Simulation summary

Task: estimate the DFT-HSE06 result for Al₃Ru in P3̄m1 (remark: doubtful: it includes the strain energy of another functional's geometry).
Answer: formation energy -0.29 eV per atom

Task: estimate the DFT (LDA) result for TiIr4Al5 in P4/mmm (remark: doubtful: it includes the strain energy of another functional's geometry).
Answer: formation energy -0.89 eV per atom

Q: What does WC give for CdS₄Te₂Zn₅ in P3m1?
A: The formation energy is -0.55 eV per atom.

Q: What does DFT-r2SCAN give for CuGeIrS₄ in Imma?
A: The formation energy is -0.55 eV per atom.

Q: What does r2SCAN+SOC give for P₂ScZr in R3̄m?
A: The formation energy is -1.64 eV per atom.

Task: estimate the MACE-MPA-0 (machine-learned potential) result for MnCoSi4 in P4/mmm.
Answer: formation energy -0.33 eV per atom

Q: What does DFT-HSE06 give for In₃Mo₂Sb in Fmm2?
A: The formation energy is 0.12 eV per atom.

Q: What does HSE06+D3(BJ) give for Pt₃SSe₄Te in Cm (remark: doubtful: it includes the strain energy of another functional's geometry)?
A: The formation energy is -0.44 eV per atom.

Task: estimate the PET-MAD-S 1.6 (machine-learned potential) result for ordered RbLiSe₀.₅Te₀.₅ in P4mm.
Answer: formation energy -1.32 eV per atom

Q: What does SevenNet-l3i5 (machine-learned potential) give for CuIn₆Ni₂Pd₃ in R3̄?
A: The formation energy is -0.23 eV per atom.

Task: estimate the DFT-r2SCAN result for zinc metatitanate (ZnTiO₃) in Cmc2₁.
Answer: formation energy -2.60 eV per atom
In the lab, ZnTiO3 (R-3) shows a formation enthalpy of -309.1 kcal/mol, or -2.681 eV/atom (298 K).

Q: What does rev-vdW-DF2 give for Cd₂MgTe₆Zn₃ in Pmm2 (remark: doubtful: it includes the strain energy of another functional's geometry)?
A: The formation energy is -0.47 eV per atom.